Calculated properties

- CsCu₂TcBr₈ (C2/m): r2SCAN+rVV10 magnetic moment 0.00 μB per atom
- ScCo₂RuB (P4/mmm): r²SCAN magnetic moment 0.38 μB per atom
- Ba3Y2OsO9 (P-3m1): r²SCAN magnetic moment 0.13 μB per atom
- VCr14Mn (Cmmm): r²SCAN magnetic moment 0.01 μB per atom
- Y2Fe6Co6P7 (P-6): r²SCAN magnetic moment 0.18 μB per atom
- C₁₀H₁₃Cl₃CoN₄ (Cc): r2SCAN+rVV10 magnetic moment 0.10 μB per atom
- Ba₂LaNpS₆ (P2₁/c): r2SCAN+rVV10 magnetic moment 0.00 μB per atom
- V₅Mn₆Si (Cmmm): r²SCAN magnetic moment 0.42 μB per atom
- Cs₂NaPu₃O₁₂ (R3̄m): r2SCAN+U magnetic moment 0.06 μB per atom
- Ba₆SbSe₄ (Cmcm): r2SCAN+rVV10 magnetic moment 0.09 μB per atom
- EuVSi₂O₇ (C2): r2SCAN+U magnetic moment 0.73 μB per atom
- Ni₃Rh₄Ir (C2/m): r²SCAN magnetic moment 0.60 μB per atom
- Th₅Np₃S₈ (R3̄m): r²SCAN magnetic moment 0.73 μB per atom
- ScTaFeCo (F-43m): r²SCAN magnetic moment 0.28 μB per atom
- Mg₃CoPd₁₂ (P4/mmm): r²SCAN magnetic moment 0.00 μB per atom
- Mn₂Al₃Si₂ (Cm): r²SCAN magnetic moment 0.00 μB per atom
- MnRu₅Si₄ (P4/mmm): r²SCAN magnetic moment 0.00 μB per atom
- Co₂NiCu (R3̄m): r²SCAN magnetic moment 1.08 μB per atom
- NaPu₅Cl₁₂ (C2/m): r2SCAN+rVV10 magnetic moment 1.61 μB per atom
- La₂HfFe₉ (R3̄m): r²SCAN magnetic moment 1.68 μB per atom
- GaTi₄Te₈ (F4̄3m): r2SCAN+rVV10 magnetic moment 0.00 μB per atom
- Fe₂Ir (C2/m): r²SCAN magnetic moment 2.17 μB per atom
- Fe₃Cr₂Si₃O₁₂ (Cc): r2SCAN+U magnetic moment 0.90 μB per atom
- Tl₂MnCr₂Te₆ (C2/m): r2SCAN+rVV10 magnetic moment 0.84 μB per atom